Calculated properties

## Ti at the Σ5 (310)[001] symmetric tilt grain boundary in bcc W, 1.26 solute atoms per nm²
RPBE results
remark: the same calculation in r2SCAN missed its lab check; the solute's site lies off the boundary plane
minimum segregation energy over all sites, relative to the most stable bulk W site (negative if bound): 0.13 eV